r2SCAN run on Hf₄Ni₃Rh (space group Pmm2) finished: second-order elastic constant C44 = 69.2 GPa, second-order elastic constant C55 = 4.8 GPa, second-order elastic constant C66 = 84.4 GPa
r2SCAN run on ScRu₂Ga₂ (space group P4/mbm) finished: DOS at EF = 0.33 per eV per atom
r²SCAN+rVV10 run on AgNO2 (space group Imm2) (remark: elastically unstable) finished: crystal density = 4.99 g/cc; vs measured: density = 4.453 g/cm³
HSE06 run on C20H14OS (space group P21/m) finished: calculated Eg^dir = 1.89 eV, calculated Eg^SOC = 1.87 eV
HSE06 run on ZnFeF₅ (space group P2₁/c) finished: maximum magnitude of the atomic-sphere moment μ(Fe) = 4.08 μ_B, maximum magnitude of the atomic-sphere moment μ(F) = 0.10 μ_B
r²SCAN+rVV10 run on BaCuMnTe₃ (space group Cmcm) finished: Ba 5p orbital occupancy per atom = 6.0, occupied Ba 5p band center relative to the Fermi level = -13.54 eV, Cu 3d orbital occupancy per atom = 9.8, occupied Cu 3d band center relative to the Fermi level = -2.44 eV, Mn 3d orbital occupancy per atom = 5.4, occupied Mn 3d band center relative to the Fermi level = -3.55 eV
r2SCAN run on Rb₃ScNp₂O₉ (space group P3̄m1) finished: E_hull = 43 meV per atom, atomisation energy per atom = 5.62 eV/atom, crystal density = 6.80 g/cc, spin-orbit-corrected formation energy per atom = -2.954 eV/atom
r²SCAN+SOC run on Na₂Ag₂ThTe₄ (space group C2/m) finished: spin splitting ΔEVB = 0.00 meV, α (VB spin splitting) = 0.00 eV Å, conduction-band spin splitting = 0.00 meV, conduction-band spin-splitting coefficient α = 0.00 eV Å